Relaxed structures from a DFT study of an O vacancy near the interface of orthorhombic Hf0.5Zr0.5O2(100) on amorphous Al2O3

They can include metastable forms and reference structures, such as a clean host or a free molecule. Learned potentials proposed many of the starting structures, and made any amorphous part.

A periodic cell (Al54Hf25O180Zr25, charge -2), relaxed in r2SCAN:
284
Lattice="11.3069 0 0 0.0483 11.343 0 0 0 24.4208" pbc="T T T"
O 6.215 1.627 0.097
O 7.13 4.003 0.051
O 3.602 8.229 0.089
O 7.521 8.672 0.09
O 4.473 10.806 0.148
O 1.402 3.365 0.22
O 4.69 4.485 0.183
O 8.635 6.126 0.169
O 10.07 10.052 0.392
O 8.95 2.187 0.462
O 11.151 6.444 0.49
O 1.738 10.906 0.54
Zr 4.096 6.43 1.049
Zr 6.378 11.135 0.954
Zr 1.959 1.552 1.219
Zr 8.878 4.271 1.173
Zr 11.207 8.25 1.349
Hf 1.095 5.051 1.41
Hf 9.853 0.6 1.517
Hf 5.546 3.115 1.451
Hf 7.539 7.22 1.511
Hf 3.142 9.669 1.573
O 3.858 1.948 1.774
O 8.145 10.918 1.959
O 10.661 4.084 2.089
O 5.954 6.083 2.176
O 0.321 1.186 2.419
O 9.426 7.937 2.432
O 2.799 5.583 2.53
O 5.008 10.237 2.537
O 7.332 3.426 2.57
O 3.974 7.906 2.631
O 6.097 1.224 2.684
O 1.628 3.365 2.826
O 8.377 5.688 2.802
O 10.579 10.264 2.844
O 2.562 0.051 2.909
O 0.336 6.559 3.012
O 7.056 8.542 3.095
O 9.362 1.753 3.193
O 4.895 3.933 3.264
Zr 4.365 0.723 3.68
Zr 2.124 7.527 3.663
Zr 8.797 9.661 3.689
Zr 11.14 2.837 3.779
Zr 6.584 5.146 3.868
Hf 0.93 10.684 3.987
Hf 7.56 1.864 4.072
Hf 3.061 4.118 4.122
Hf 9.883 6.394 4.065
Hf 5.269 8.711 4.079
O 9.993 4.333 4.645
O 7.705 11.121 4.623
O 3.225 2.073 4.686
O 5.437 6.631 4.682
O 0.792 8.737 4.655
O 0.175 1.25 5.114
O 9.172 8.096 5.104
O 4.667 10.458 5.142
O 6.95 3.545 5.201
O 2.398 5.845 5.152
O 5.824 1.332 5.375
O 1.3 3.551 5.417
O 8.086 5.84 5.387
O 3.572 8.152 5.373
O 10.335 10.351 5.421
O 8.864 2.025 5.821
O 11.064 6.523 5.84
O 6.591 8.866 5.809
O 2.09 11.027 5.771
O 4.357 4.319 5.862
Zr 1.94 1.765 6.35
Zr 8.762 4.096 6.392
Zr 4.21 6.384 6.377
Zr 10.983 8.62 6.404
Zr 6.509 10.92 6.372
Hf 10.016 0.599 6.668
Hf 5.491 2.885 6.734
Hf 0.979 5.154 6.703
Hf 7.742 7.431 6.694
Hf 3.278 9.7 6.729
O 3.786 1.694 7.303
O 10.589 3.978 7.308
O 6.073 6.259 7.257
O 1.542 8.575 7.288
O 8.319 10.818 7.308
O 0.465 1.092 7.737
O 2.742 5.658 7.739
O 7.264 3.41 7.771
O 9.496 7.948 7.781
O 5.06 10.201 7.821
O 6.156 1.156 8.038
O 8.451 5.668 7.996
O 3.905 7.961 8.005
O 10.654 10.196 8.03
O 1.62 3.381 8.05
O 9.41 1.758 8.485
O 4.9 3.964 8.511
O 0.376 6.298 8.46
O 7.156 8.512 8.467
O 2.685 10.807 8.496
Zr 4.391 0.593 9.03
Zr 11.109 2.864 9.032
Zr 6.62 5.164 9.005
Zr 2.122 7.391 8.999
Zr 8.843 9.72 9.062
Hf 3.086 4.02 9.35
Hf 9.878 6.399 9.341
Hf 0.824 10.825 9.284
Hf 7.614 1.864 9.398
Hf 5.379 8.589 9.4
O 5.363 6.541 9.837
O 3.197 1.976 9.945
O 0.932 8.816 9.919
O 10.067 4.369 10.002
O 7.712 11.181 9.973
O 0.194 1.187 10.319
O 2.433 5.733 10.261
O 7.014 3.586 10.368
O 9.301 8.118 10.426
O 4.74 10.336 10.532
O 8.057 5.893 10.555
O 10.303 10.441 10.631
O 5.737 1.354 10.715
O 1.307 3.48 10.724
O 3.518 8.07 10.679
O 6.781 8.896 11.024
O 8.892 2.025 11.176
O 4.359 4.24 11.242
O 11.12 6.613 11.193
O 2.113 10.913 11.204
Zr 1.891 1.558 11.528
Zr 4.105 6.28 11.644
Zr 11.065 8.761 11.644
Zr 8.633 4.17 11.654
Zr 6.527 10.872 11.695
Hf 0.808 5.061 11.885
Hf 7.886 7.425 11.964
Hf 3.401 9.55 12.119
Hf 10.024 0.62 12.158
Hf 5.346 2.743 12.201
O 5.913 6.838 12.355
O 10.464 4.124 12.669
O 2.349 5.934 12.749
O 8.454 10.687 12.706
O 3.434 1.972 12.772
O 1.508 8.54 12.805
O 0.399 1.64 12.943
O 7.098 3.403 12.983
O 8.334 5.718 13.117
O 9.682 8.089 13.138
O 11.117 10.361 13.121
O 6.12 0.925 13.213
O 5.209 9.802 13.218
O 3.823 7.711 13.454
O 7.393 8.269 13.837
O 9.435 1.973 13.917
O 1.377 3.874 13.922
Al 5.638 7.806 13.902
O 2.87 10.453 13.91
Al 10.977 2.977 13.953
Al 2.112 7.17 14.059
Al 8.688 9.514 14.074
Al 2.898 2.897 14.195
O 4.414 3.804 14.154
Al 1.201 9.921 14.196
Al 7.925 2.728 14.364
O 0.312 6.372 14.49
Al 10.176 7.354 14.746
Al 6.405 0.327 14.837
Al 7.694 5.73 14.762
O 5.942 6.08 14.807
Al 4.223 9.953 15.009
Al 4.479 5.179 15.21
O 1.588 8.432 15.303
O 7.786 10.549 15.262
O 8.117 4.13 15.434
Al 0.975 4.96 15.412
O 2.764 5.828 15.366
O 10.042 9.05 15.408
O 7.009 1.807 15.495
O 5.277 8.522 15.508
O 2.337 2.103 15.563
O 10.82 3.855 15.607
O 0.772 10.979 15.64
O 8.917 6.609 15.746
O 5.07 11.329 15.811
Al 1.633 0.909 16.521
O 3.249 9.938 16.533
Al 11.021 9.96 16.595
Al 9.389 3.956 16.686
O 4.445 4.888 16.964
Al 6.113 8.144 17.02
Al 2.222 8.643 16.96
Al 8.213 10.293 16.957
Al 7.334 1.98 17.189
O 1.176 5.229 17.233
O 9.081 2.303 17.323
O 7.852 8.623 17.338
O 6.648 6.451 17.44
O 9.811 10.882 17.442
Al 2.929 5.665 17.492
Al 4.34 11.011 17.499
O 7.287 0.284 17.737
Al 8.563 6.879 17.685
O 0.441 1.366 17.771
O 3.109 7.386 17.778
O 0.733 9.181 17.823
O 2.779 0.64 17.856
O 6.444 3.218 17.881
Al 5.938 4.852 17.921
O 5.346 9.43 17.94
O 9.012 5.075 17.995
O 10.342 7.163 18.249
Al 10.086 1.153 18.29
Al 0.22 5.861 18.598
O 5.057 0.322 19.008
Al 1.632 1.092 19.179
O 3.117 5.348 19.315
Al 0.049 8.346 19.316
Al 6.888 0.124 19.451
O 1.226 7.011 19.481
Al 5.011 9.229 19.631
O 1.683 2.854 19.733
O 5.86 4.937 19.684
O 7.997 6.81 19.713
O 10.22 2.147 19.806
O 10.869 4.753 19.792
Al 3.067 7.248 19.782
O 8.824 0.207 19.94
O 5.01 7.485 19.86
O 3.229 9.211 19.852
Al 9.053 5.142 19.97
O 0.521 11.182 19.981
O 9.826 8.909 20.125
O 4.457 2.831 20.342
O 8.119 3.709 20.301
Al 3.059 3.878 20.259
Al 6.322 6.461 20.344
O 6.438 10.037 20.348
O 6.831 1.632 20.362
Al 0.11 3.225 20.444
O 2.749 0.55 20.507
Al 4.427 1.077 20.462
Al 6.28 3.379 20.503
Al 8.615 1.999 20.638
Al 10.248 10.585 20.671
Al 2.051 10.246 20.764
O 0.826 8.936 20.992
Al 8.92 7.702 21.17
O 9.309 5.979 21.575
O 3.046 7.172 21.788
O 2.523 4.276 21.946
O 4.999 0.288 21.967
O 7.734 8.72 22.03
O 0.247 2.772 22.143
O 6.426 6.263 22.076
Al 6.343 10.302 22.11
O 6.258 3.522 22.297
O 8.759 2.07 22.395
O 0.472 6.339 22.413
Al 0.28 8.096 22.438
O 2.775 10.106 22.425
O 10.287 10.543 22.414
O 5.29 8.906 22.523
Al 2.133 5.893 22.629
Al 3.589 8.565 22.803
O 9.863 7.978 22.857
Al 1.812 2.97 22.98
Al 3.658 0.125 23.143
Al 6.58 7.792 23.113
Al 10.064 5.998 23.312
O 2.73 1.566 23.416
Al 7.344 2.513 23.44
Al 10.203 2.465 23.428
Al 6.044 4.995 23.417
Al 8.85 9.568 23.448
O 7.436 10.879 23.395
O 10.046 4.222 23.779
O 0.811 8.876 23.887
Al 0.227 10.636 23.855
O 11.111 1.065 24.2
O 2.419 5.806 24.342
O 5.887 6.71 24.321

A periodic cell (Al54Hf25O180Zr25, charge -1, net moment 1 μB), relaxed in r2SCAN:
284
Lattice="11.3069 0 0 0.0483 11.343 0 0 0 24.4208" pbc="T T T"
O 6.194 1.598 0.084
O 7.109 3.969 0.052
O 3.598 8.208 0.093
O 7.511 8.692 0.116
O 4.478 10.78 0.097
O 1.384 3.421 0.16
O 4.688 4.476 0.227
O 8.605 6.119 0.151
O 10.084 10.091 0.396
O 8.963 2.171 0.477
O 11.114 6.44 0.493
O 1.795 10.983 0.54
Zr 6.412 11.101 0.941
Zr 1.898 1.67 1.148
Zr 8.873 4.256 1.148
Zr 4.095 6.415 1.057
Hf 1.082 5.119 1.403
Zr 11.232 8.282 1.367
Hf 9.864 0.602 1.534
Hf 5.533 3.051 1.453
Hf 7.547 7.214 1.507
Hf 3.22 9.733 1.468
O 3.788 1.826 1.794
O 8.155 10.937 1.965
O 10.659 4.057 2.071
O 5.917 6.167 2.22
O 9.439 7.912 2.447
O 0.397 1.12 2.476
O 5.085 10.214 2.471
O 7.312 3.408 2.557
O 2.834 5.567 2.55
O 6.075 1.212 2.69
O 3.841 8.032 2.692
O 1.626 3.366 2.781
O 8.357 5.663 2.788
O 10.554 10.257 2.859
O 0.329 6.486 3.05
O 7.08 8.533 3.108
O 2.665 10.969 3.114
O 9.384 1.756 3.204
O 4.887 3.906 3.239
Zr 4.36 0.651 3.71
Zr 2.087 7.437 3.678
Zr 8.789 9.65 3.702
Zr 11.142 2.874 3.772
Zr 6.571 5.125 3.855
Hf 7.556 1.848 4.066
Hf 3.06 4.082 4.115
Hf 9.848 6.388 4.069
Hf 5.305 8.666 4.083
Hf 0.818 10.828 4.061
O 3.175 2.013 4.633
O 9.995 4.335 4.649
O 0.908 8.833 4.649
O 7.708 11.118 4.625
O 5.426 6.618 4.684
O 0.151 1.251 5.114
O 2.391 5.814 5.14
O 9.19 8.098 5.111
O 4.687 10.403 5.125
O 6.943 3.531 5.192
O 5.803 1.311 5.37
O 1.296 3.536 5.404
O 8.08 5.835 5.376
O 3.563 8.139 5.37
O 10.35 10.358 5.434
O 8.848 2.018 5.826
O 4.349 4.292 5.844
O 11.098 6.549 5.813
O 6.61 8.851 5.805
O 2.082 11.055 5.832
Zr 1.947 1.765 6.385
Zr 8.752 4.086 6.4
Zr 4.206 6.374 6.386
Zr 11.005 8.621 6.398
Zr 6.508 10.906 6.383
Hf 9.989 0.605 6.704
Hf 5.496 2.877 6.74
Hf 0.97 5.145 6.706
Hf 7.755 7.422 6.71
Hf 3.265 9.687 6.732
O 6.071 6.252 7.248
O 3.788 1.702 7.295
O 10.584 3.975 7.299
O 1.54 8.57 7.295
O 8.318 10.811 7.309
O 0.454 1.1 7.739
O 2.736 5.65 7.727
O 7.265 3.406 7.772
O 9.517 7.944 7.776
O 5.053 10.194 7.808
O 6.154 1.148 8.035
O 8.451 5.668 7.989
O 3.902 7.95 8.006
O 10.654 10.193 8.034
O 1.615 3.38 8.05
O 9.403 1.756 8.488
O 4.899 3.965 8.499
O 0.376 6.285 8.452
O 7.161 8.505 8.462
O 2.687 10.801 8.506
Zr 4.39 0.582 9.04
Zr 11.109 2.862 9.044
Zr 6.62 5.161 9.01
Zr 2.122 7.382 9.009
Zr 8.848 9.712 9.077
Hf 9.883 6.394 9.346
Hf 0.825 10.82 9.294
Hf 7.608 1.859 9.412
Hf 3.091 4.011 9.356
Hf 5.381 8.581 9.403
O 5.365 6.537 9.832
O 3.192 1.969 9.937
O 0.934 8.81 9.919
O 10.062 4.365 9.995
O 7.714 11.177 9.972
O 0.193 1.186 10.318
O 2.436 5.728 10.257
O 7.006 3.585 10.37
O 9.305 8.114 10.426
O 4.742 10.331 10.523
O 8.059 5.893 10.551
O 10.305 10.438 10.635
O 5.737 1.349 10.714
O 1.306 3.478 10.725
O 3.521 8.064 10.676
O 6.787 8.895 11.014
O 8.889 2.022 11.173
O 4.359 4.235 11.229
O 11.124 6.608 11.187
O 2.111 10.911 11.203
Zr 1.887 1.555 11.535
Zr 4.107 6.276 11.647
Zr 8.63 4.17 11.659
Zr 11.068 8.76 11.652
Zr 6.526 10.868 11.701
Hf 0.81 5.058 11.891
Hf 7.888 7.425 11.967
Hf 3.4 9.546 12.119
Hf 10.019 0.62 12.168
Hf 5.348 2.746 12.203
O 5.915 6.843 12.348
O 10.462 4.124 12.664
O 2.354 5.934 12.747
O 8.453 10.686 12.708
O 3.436 1.977 12.764
O 1.512 8.54 12.802
O 0.396 1.641 12.945
O 7.1 3.404 12.981
O 8.333 5.721 13.113
O 9.687 8.092 13.142
O 11.12 10.364 13.123
O 6.122 0.926 13.215
O 5.211 9.801 13.204
O 3.823 7.712 13.45
O 7.395 8.27 13.837
O 9.43 1.978 13.916
O 1.377 3.875 13.921
Al 5.637 7.81 13.899
O 2.873 10.456 13.906
Al 10.973 2.981 13.954
O 4.419 3.818 14.134
Al 2.114 7.172 14.06
Al 8.688 9.518 14.082
Al 2.905 2.907 14.187
Al 1.204 9.926 14.2
Al 7.922 2.737 14.37
O 0.318 6.377 14.481
Al 6.41 0.338 14.842
Al 7.695 5.749 14.76
O 5.942 6.092 14.801
Al 10.188 7.364 14.752
Al 4.225 9.959 15.008
Al 4.485 5.184 15.204
O 1.587 8.436 15.301
O 7.793 10.561 15.268
O 8.105 4.148 15.428
Al 0.974 4.966 15.41
O 2.767 5.829 15.365
O 10.045 9.062 15.414
O 7.001 1.821 15.502
O 5.28 8.532 15.501
O 2.366 2.103 15.556
O 10.815 3.87 15.599
O 0.779 10.986 15.642
O 8.928 6.614 15.747
O 5.075 11.332 15.81
Al 1.665 0.908 16.512
O 3.247 9.947 16.528
Al 11.027 9.97 16.6
Al 9.381 3.99 16.673
O 4.453 4.895 16.956
Al 6.122 8.153 17.01
Al 2.222 8.651 16.959
Al 8.221 10.308 16.965
Al 7.332 1.992 17.197
O 1.173 5.238 17.23
O 9.084 2.328 17.286
O 7.861 8.637 17.339
O 6.655 6.464 17.433
Al 2.931 5.672 17.477
O 9.822 10.907 17.451
Al 4.349 11.01 17.498
O 0.473 1.394 17.75
Al 8.564 6.892 17.692
O 7.306 0.299 17.756
O 3.107 7.393 17.773
O 0.733 9.185 17.827
O 2.796 0.642 17.859
O 6.451 3.229 17.902
Al 5.944 4.866 17.918
O 5.348 9.43 17.931
O 8.998 5.086 17.999
Al 10.118 1.203 18.216
O 10.341 7.168 18.261
Al 0.222 5.866 18.601
O 5.065 0.306 19.009
Al 1.647 1.092 19.176
O 3.116 5.353 19.297
Al 0.053 8.351 19.326
Al 6.901 0.114 19.471
O 1.226 7.012 19.49
Al 5.005 9.235 19.62
O 1.673 2.851 19.732
O 5.862 4.953 19.682
O 7.993 6.822 19.722
O 10.194 2.12 19.773
O 10.858 4.746 19.783
Al 3.068 7.252 19.77
O 3.225 9.216 19.845
O 5.003 7.492 19.862
O 8.772 0.178 20.033
Al 9.046 5.148 19.974
O 0.53 11.189 19.976
O 9.834 8.92 20.138
Al 3.051 3.885 20.236
O 4.449 2.84 20.323
O 8.122 3.708 20.315
O 6.807 1.641 20.359
Al 0.084 3.207 20.414
Al 6.318 6.474 20.351
O 6.43 10.021 20.353
O 2.761 0.556 20.513
Al 4.444 1.086 20.452
Al 6.274 3.389 20.482
Al 8.597 1.982 20.639
Al 10.251 10.603 20.677
Al 2.053 10.252 20.759
O 0.833 8.942 21.002
Al 8.923 7.714 21.168
O 9.317 5.996 21.577
O 3.05 7.178 21.787
O 2.508 4.296 21.918
O 5.009 0.295 21.964
O 7.737 8.719 22.048
O 0.216 2.761 22.118
O 6.421 6.261 22.084
Al 6.347 10.293 22.109
O 6.228 3.525 22.289
O 8.737 2.064 22.401
O 0.472 6.364 22.432
O 2.776 10.11 22.426
O 10.329 10.57 22.425
Al 0.285 8.123 22.458
O 5.296 8.903 22.545
Al 2.131 5.906 22.62
Al 3.594 8.565 22.794
Al 1.791 2.989 22.921
O 9.868 8.003 22.874
Al 3.649 0.15 23.113
Al 6.583 7.785 23.122
Al 10.062 6.011 23.312
O 2.73 1.606 23.387
Al 7.297 2.499 23.406
Al 10.185 2.467 23.422
Al 6.038 4.987 23.421
Al 8.865 9.576 23.45
O 7.449 10.879 23.391
O 10.025 4.222 23.766
O 0.829 8.908 23.913
Al 0.25 10.667 23.861
O 11.148 1.106 24.234
O 2.438 5.812 24.334
O 5.887 6.695 24.332

A periodic cell (Al54Hf25O180Zr25), relaxed in r2SCAN:
284
Lattice="11.3069 0 0 0.0483 11.343 0 0 0 24.4208" pbc="T T T"
O 7.116 3.958 0.015
O 6.195 1.593 0.072
O 3.605 8.181 0.113
O 7.509 8.703 0.122
O 4.472 10.78 0.101
O 1.381 3.406 0.154
O 4.697 4.482 0.221
O 8.627 6.124 0.162
O 10.082 10.081 0.406
O 9.017 2.188 0.52
O 11.154 6.482 0.513
O 1.781 10.967 0.562
Zr 6.423 11.092 0.931
Zr 4.128 6.384 1.046
Zr 1.903 1.651 1.137
Zr 8.864 4.255 1.143
Zr 11.183 8.305 1.341
Hf 5.539 3.037 1.449
Hf 1.076 5.075 1.39
Hf 9.877 0.612 1.543
Hf 7.552 7.226 1.507
Hf 3.233 9.729 1.462
O 3.782 1.823 1.796
O 8.165 10.955 1.97
O 10.65 4.099 2.093
O 5.909 6.21 2.233
O 9.429 7.927 2.435
O 0.41 1.14 2.497
O 7.301 3.416 2.546
O 2.779 5.638 2.515
O 5.091 10.209 2.467
O 6.065 1.219 2.692
O 3.793 8.05 2.73
O 1.623 3.396 2.773
O 8.351 5.673 2.792
O 10.589 10.253 2.861
O 0.347 6.552 3.031
O 7.089 8.548 3.112
O 2.649 10.927 3.119
O 9.394 1.768 3.219
O 4.87 3.949 3.201
Zr 4.354 0.643 3.716
Zr 8.797 9.665 3.704
Zr 11.14 2.9 3.784
Zr 2.096 7.451 3.787
Zr 6.574 5.139 3.859
Hf 7.557 1.85 4.069
Hf 3.066 4.087 4.104
Hf 9.862 6.394 4.059
Hf 5.313 8.666 4.083
Hf 0.811 10.905 4.088
O 3.169 2.021 4.615
O 0.945 8.881 4.611
O 7.715 11.128 4.626
O 10.01 4.362 4.66
O 5.424 6.625 4.687
O 0.143 1.288 5.134
O 2.404 5.818 5.116
O 9.209 8.108 5.099
O 4.684 10.4 5.122
O 6.938 3.541 5.181
O 5.799 1.313 5.367
O 1.307 3.554 5.404
O 8.086 5.848 5.375
O 3.558 8.137 5.392
O 10.365 10.379 5.433
O 8.841 2.033 5.829
O 4.348 4.294 5.83
O 11.142 6.583 5.782
O 6.614 8.859 5.801
O 2.085 11.085 5.836
Zr 1.95 1.791 6.407
Zr 8.746 4.099 6.411
Zr 4.222 6.373 6.407
Zr 11.002 8.642 6.402
Zr 6.508 10.913 6.391
Hf 9.982 0.624 6.723
Hf 5.497 2.884 6.744
Hf 0.961 5.154 6.715
Hf 7.761 7.434 6.712
Hf 3.263 9.706 6.745
O 6.08 6.263 7.246
O 3.789 1.718 7.295
O 10.583 3.992 7.298
O 1.536 8.589 7.283
O 8.318 10.824 7.308
O 0.456 1.115 7.743
O 2.728 5.665 7.71
O 7.263 3.42 7.769
O 9.527 7.958 7.763
O 5.054 10.206 7.807
O 6.152 1.161 8.038
O 8.454 5.683 7.99
O 3.901 7.963 8.011
O 10.651 10.21 8.036
O 1.614 3.395 8.055
O 0.373 6.299 8.444
O 9.402 1.772 8.488
O 4.896 3.986 8.489
O 7.165 8.514 8.457
O 2.688 10.813 8.506
Zr 6.626 5.171 9.019
Zr 2.121 7.392 9.013
Zr 4.394 0.59 9.053
Zr 11.11 2.873 9.058
Zr 8.845 9.723 9.088
Hf 0.825 10.831 9.301
Hf 7.608 1.867 9.422
Hf 3.097 4.015 9.367
Hf 9.886 6.402 9.355
Hf 5.386 8.59 9.411
O 5.37 6.547 9.829
O 3.191 1.976 9.939
O 0.932 8.819 9.914
O 10.064 4.377 9.997
O 7.713 11.187 9.973
O 2.441 5.738 10.248
O 0.191 1.199 10.319
O 7.009 3.597 10.367
O 9.307 8.123 10.423
O 4.743 10.34 10.521
O 8.062 5.902 10.554
O 10.305 10.448 10.639
O 5.736 1.36 10.721
O 1.307 3.488 10.731
O 3.523 8.073 10.674
O 6.794 8.908 11.009
O 8.888 2.031 11.174
O 4.359 4.241 11.225
O 11.127 6.617 11.184
O 2.107 10.921 11.2
Zr 1.881 1.562 11.545
Zr 4.106 6.285 11.647
Zr 8.626 4.179 11.668
Zr 11.068 8.77 11.657
Zr 6.522 10.877 11.712
Hf 0.805 5.065 11.9
Hf 7.889 7.436 11.971
Hf 3.396 9.553 12.122
Hf 10.011 0.627 12.18
Hf 5.34 2.755 12.219
O 5.914 6.857 12.343
O 10.457 4.131 12.667
O 2.356 5.939 12.745
O 8.448 10.694 12.714
O 3.431 1.982 12.769
O 1.511 8.549 12.8
O 0.389 1.649 12.951
O 7.096 3.412 12.983
O 8.328 5.73 13.115
O 9.686 8.101 13.143
O 11.119 10.372 13.126
O 6.12 0.936 13.225
O 5.209 9.809 13.195
O 3.82 7.721 13.446
O 7.394 8.279 13.841
O 9.419 1.988 13.921
O 1.372 3.881 13.922
Al 5.634 7.82 13.897
O 2.872 10.464 13.907
Al 10.966 2.989 13.96
O 4.418 3.826 14.127
Al 2.112 7.178 14.06
Al 8.685 9.527 14.091
Al 2.902 2.916 14.192
Al 1.202 9.935 14.205
Al 7.911 2.747 14.379
O 0.318 6.383 14.474
Al 7.689 5.765 14.762
O 5.937 6.105 14.795
Al 10.191 7.374 14.755
Al 6.407 0.351 14.855
Al 4.219 9.967 15.013
Al 4.483 5.193 15.199
O 1.584 8.442 15.3
O 7.792 10.576 15.276
O 8.088 4.162 15.433
Al 0.971 4.974 15.411
O 2.765 5.835 15.364
O 10.043 9.073 15.418
O 6.986 1.838 15.518
O 5.277 8.543 15.496
O 2.371 2.113 15.563
O 10.806 3.885 15.598
O 0.778 10.995 15.648
O 8.931 6.621 15.748
O 5.07 11.338 15.816
Al 1.675 0.913 16.516
O 3.24 9.953 16.53
Al 11.025 9.98 16.606
Al 9.371 4.012 16.666
O 4.455 4.896 16.951
Al 6.124 8.161 17.003
Al 2.217 8.653 16.96
Al 8.221 10.319 16.973
Al 7.326 2.003 17.213
O 1.172 5.24 17.23
O 9.079 2.346 17.274
O 7.862 8.646 17.339
O 6.653 6.472 17.426
Al 2.93 5.672 17.475
O 9.824 10.923 17.46
Al 4.347 11.01 17.501
Al 8.562 6.901 17.692
O 7.312 0.309 17.774
O 0.485 1.408 17.752
O 3.099 7.393 17.775
O 0.728 9.186 17.829
O 2.798 0.645 17.87
Al 5.945 4.874 17.912
O 5.344 9.429 17.927
O 6.444 3.226 17.951
O 8.978 5.092 18.001
Al 10.127 1.23 18.185
O 10.34 7.163 18.265
Al 0.223 5.862 18.606
O 5.063 0.29 19.019
Al 1.648 1.09 19.185
O 3.108 5.352 19.297
Al 0.05 8.349 19.325
Al 6.9 0.103 19.487
O 1.221 7.01 19.5
Al 4.992 9.241 19.613
O 1.661 2.846 19.747
O 5.854 4.97 19.673
O 7.987 6.83 19.721
O 10.175 2.099 19.768
O 10.847 4.734 19.776
Al 3.062 7.252 19.765
O 3.213 9.217 19.846
O 4.989 7.499 19.868
Al 9.036 5.143 19.965
O 0.529 11.191 19.99
O 8.739 0.158 20.092
O 9.834 8.918 20.14
Al 3.042 3.884 20.234
O 4.439 2.839 20.298
O 8.115 3.7 20.315
Al 6.31 6.486 20.342
O 6.79 1.636 20.372
Al 0.064 3.194 20.409
Al 6.262 3.389 20.429
O 6.418 10.007 20.359
O 2.763 0.555 20.529
Al 4.447 1.087 20.451
Al 8.582 1.969 20.65
Al 10.243 10.603 20.682
Al 2.049 10.25 20.765
O 0.83 8.941 21.006
Al 8.917 7.712 21.158
O 9.313 5.993 21.572
O 3.047 7.172 21.802
O 2.506 4.286 21.928
O 5.014 0.299 21.97
O 0.195 2.752 22.118
O 6.424 6.271 22.077
O 7.743 8.722 22.054
Al 6.345 10.291 22.109
O 6.186 3.539 22.252
O 8.716 2.078 22.421
O 0.469 6.355 22.442
O 2.776 10.1 22.437
O 10.316 10.563 22.434
Al 0.285 8.116 22.452
Al 2.129 5.897 22.626
O 5.296 8.904 22.568
Al 3.595 8.555 22.804
Al 1.777 2.97 22.906
O 9.869 7.993 22.88
Al 3.65 0.143 23.104
Al 6.589 7.788 23.119
Al 7.229 2.506 23.341
Al 10.06 6.014 23.298
O 2.718 1.591 23.394
Al 10.175 2.471 23.435
Al 6.044 4.993 23.393
Al 8.866 9.579 23.437
O 7.445 10.88 23.394
O 10.051 4.235 23.784
O 0.823 8.909 23.905
Al 0.246 10.664 23.855
O 11.154 1.097 24.234
O 5.912 6.684 24.33
O 2.428 5.82 24.351
